First-principles data

InBP<sub>2</sub> (R3m), Ge<sub>P</sub> defect (4-fold site), 1 in 14 by DFT-PBE → density of states N(E) averaged over approximately E<sub>F</sub> ± 0.4 eV 0.202 states/eV per atom
Mg2GeSiN4 (P21) by r²SCAN+D3(BJ)-ATM (remark: doubtful: it includes the strain energy of another functional's geometry) → heat of formation -1.09 eV per atom
zincblende tin carbide (F-43m), (110) surface, 7.1 Å film, hydrogen-capped by DFT-PBEsol → conduction band minimum below the vacuum level 2.47 eV
BN (boron nitride), 2D sheet by DFT (LDA) → conduction band minimum below the vacuum level 1.59 eV
BiSb (bismuth antimonide) (P2<sub>1</sub>/m), (010) surface, 6.7 Å film by rVV10 → conduction band minimum below the vacuum level 4.48 eV
InBi (indium bismuthide) (P4/nmm) by DFT-PBE (remark: doubtful) → average v<sub>F</sub> 6.663 10⁵ m/s
TaHfC<sub>2</sub> (P4/mmm) by optB88-vdW → density of states N(E) averaged over approximately E<sub>F</sub> ± 0.2 eV 0.269 states/eV per atom, average v<sub>F</sub> 7.964 10⁵ m/s
3R-niobium disulphide, 2D sheet, 2 layers by PBE+D3(BJ) → cleavage energy 0.57 J/m2
Li2NbBiO6 (R-3) by DFT-PBEsol → lowest Γ-point phonon frequency excluding acoustic modes (imaginary reported as negative) 123.9 1/cm
β-Sn3N4 (P63/m), Ge substituting for N (site 1 of 2), 1 in 16 by r²SCANh → calculated maximum gap around the Fermi energy 0.650 eV, calculated occupied-unoccupied gap 0.000 eV [expt.: undoped Sn3N4 (γ, spinel, Fd-3m): band gap 1.55 eV]
diamond cubic Si (Fd-3m), (001) surface, 5.4 Å film, hydrogen-capped by DFT-HSE06 → conduction band minimum below the vacuum level 3.12 eV
SiC (Cm) by DFT (LDA) → density of states N(E) averaged over approximately E<sub>F</sub> ± 0.2 eV 0.214 states/eV per atom